fcc Cu(111) with one adsorbed Cu atom per cell, slab cell with in-plane area A = 89 Å^2
functional: r²SCAN
average adsorbate–substrate Cu–Cu bond length: 2.35 Å